First-principles data

When Pb3C2Ge [Cm] is calculated with r2SCAN, the near-Fermi-level density of states (DOS, window half-width ≈ 0.4 eV) is 0.242 states/eV per atom.

When ordered Ge₀.₄Si₀.₆ [C2/m] ((001) biaxial strain, ε = +1%) is calculated with PET-MAD-S 1.6 (machine-learned potential), the volume per atom is 21.4 Å³/atom.